Compound & Space group & Functional & Remark & Direct absorption edge (α = 1 μm⁻¹) [eV] & Calculated absorption edge offset above E$_g$ [eV] & Direct absorption edge (α = 10 μm⁻¹) [eV] & Absorption coefficient at 589 nm from direct transitions [per μm] & Ideal solar cell efficiency for a 0.5 μm thick absorber with direct absorption only [%] \\
\hline
FrTlI2 & R-3m & r2SCAN+rVV10 shifted to the HSE06 gap & - & 4.06 & 0.41 & 4.43 & 0.00 & 0.0 \\
MnSO3·3H2O & P212121 & r2SCAN+U+rVV10 shifted to the HSE06 gap & - & 6.25 & 0.19 & 6.83 & 0.00 & 0.0 \\
UBe$_2$RbCl$_8$ & R$\bar{3}$, rhombohedral & r2SCAN+U shifted to the HSE06 gap & - & 3.49 & 0.03 & 3.71 & 0.00 & 1.3 \\
PaCoAcO$_5$ & C2/c, monoclinic & r2SCAN+U shifted to the HSE06 gap & - & 4.30 & 0.19 & 5.23 & 0.00 & 0.0 \\
NiTiO$_3$ (nickel titanium oxide) & P1, triclinic & r2SCAN+U shifted to the HSE06 gap & - & 3.67 & 0.12 & 4.30 & 0.00 & 0.6 \\
BiBaO$_2$I & Cmcm, orthorhombic & r2SCAN shifted to the HSE06 gap with spin–orbit coupling & - & 3.95 & 0.26 & 4.42 & 0.00 & 0.1 \\
Ba3Np2PuO9 & C2/m & r2SCAN shifted to the HSE06 gap & - & 3.28 & 0.48 & 3.32 & 0.00 & 2.3 \\
NpSr$_2$Na$_3$O$_6$ & C2/m, monoclinic & r2SCAN shifted to the HSE06 gap & - & 3.28 & 0.16 & 5.58 & 0.00 & 1.3 \\
Cu$_2$Li$_3$F$_7$ & Cmc2$_1$, orthorhombic & r2SCAN shifted to the HSE06 gap & - & 4.61 & 0.00 & 4.63 & 0.00 & 0.0 \\
Ni$_5$V$_2$O$_{12}$H$_4$ & C2/m, monoclinic & r2SCAN+U shifted to the HSE06 gap & - & 3.92 & 0.20 & 4.32 & 0.00 & 0.1 \\
CaFe$_2$P$_4$O$_{14}$ & P$\bar{1}$, triclinic & r2SCAN+U shifted to the HSE06 gap & - & 4.09 & 0.29 & 4.16 & 0.00 & 0.0 \\
TlK$_3$F$_4$ & I4/mmm, tetragonal & r2SCAN shifted to the HSE06 gap & - & 5.38 & 0.23 & 5.46 & 0.00 & 0.0 \\
FeBi$_2$F$_8$ & C2/m, monoclinic & r2SCAN+U+rVV10 shifted to the HSE06 gap & - & 4.61 & 1.26 & 6.20 & 0.00 & 0.1 \\
BaSrZr2O6 & P4/mmm & r2SCAN shifted to the HSE06 gap & - & 5.15 & 0.38 & 5.68 & 0.00 & 0.0 \\
PbBF$_4$Br & C2/m, monoclinic & r2SCAN+rVV10 shifted to the HSE06 gap & - & 5.21 & 0.50 & 5.50 & 0.00 & 0.0 \\
NaBa2Al2H11 & I4/mmm & r2SCAN shifted to the HSE06 gap & - & 3.89 & 0.39 & 4.86 & 0.00 & 0.1 \\
(H3O)Ag(HSO4)2 & P21/c & r2SCAN+rVV10 shifted to the HSE06 gap & - & 6.58 & 0.98 & 8.65 & 0.00 & 0.0 \\
Na$_2$SbF$_5$ (sodium pentafluoroantimonate) & P2$_1$2$_1$2$_1$, orthorhombic & r2SCAN shifted to the HSE06 gap & - & 6.29 & 0.04 & 6.47 & 0.00 & 0.0 \\
C$_{18}$H$_{14}$F$_4$I$_2$N$_2$S$_2$ & P$\bar{1}$, triclinic & r2SCAN+rVV10 shifted to the HSE06 gap & - & 4.47 & 0.05 & 4.61 & 0.00 & 0.0 \\
K$_3$GeF$_7$ & P4/mbm, tetragonal & r2SCAN shifted to the HSE06 gap & - & 7.33 & 0.12 & 9.80 & 0.00 & 0.0 \\
PmLaO$_2$Br$_2$ & P4mm, tetragonal & r2SCAN+rVV10 shifted to the HSE06 gap & 4f levels left out & 5.88 & 0.53 & 6.33 & 0.00 & 0.0 \\
C$_6$H$_{10}$N$_8$O$_5$ & P$\bar{1}$, triclinic & r2SCAN+rVV10 shifted to the HSE06 gap & - & 4.59 & 0.08 & 4.62 & 0.00 & 0.0 \\
Sn2GeF6 & P-1 & r2SCAN shifted to the HSE06 gap & - & 4.62 & 0.29 & 4.97 & 0.00 & 0.0 \\
CdH$_2$S$_2$O$_8$ & P2$_1$/c, monoclinic & r2SCAN+rVV10 shifted to the HSE06 gap & - & 7.23 & 0.77 & 7.80 & 0.00 & 0.0 \\
Bi3ScCr2O12 & C2/c & r2SCAN shifted to the HSE06 gap & - & 3.02 & 0.12 & 3.10 & 0.00 & 4.2 \\
C$_8$H$_{16}$Cl$_2$S$_2$Se & C2/c, monoclinic & r2SCAN+rVV10 shifted to the HSE06 gap & - & 3.57 & 0.22 & 3.87 & 0.00 & 1.0 \\
SrCO$_3$ (strontium carbonate) & P2$_1$/m, monoclinic & r2SCAN shifted to the HSE06 gap & - & 7.52 & 1.00 & 8.22 & 0.00 & 0.0 \\
MgLi$_2$SiSe$_4$ & Pmn2$_1$, orthorhombic & r2SCAN shifted to the HSE06 gap & - & 3.73 & 0.25 & 4.44 & 0.00 & 0.6 \\
LiAlMo$_2$O$_8$ (lithium aluminum molybdate) & P$\bar{1}$, triclinic & r2SCAN shifted to the HSE06 gap & - & 5.23 & 0.08 & 5.33 & 0.00 & 0.0 \\
SrGeWO$_6$ & P312, trigonal & r2SCAN shifted to the HSE06 gap & - & 4.53 & 0.48 & 4.92 & 0.00 & 0.0 \\
SiNF & Pmn21 & r2SCAN+rVV10 shifted to the HSE06 gap & - & 7.59 & 0.73 & 8.30 & 0.00 & 0.0 \\
BaTiP$_2$O$_8$ & P$\bar{3}$m1, trigonal & r2SCAN shifted to the HSE06 gap & - & 4.22 & 0.16 & 4.60 & 0.00 & 0.0 \\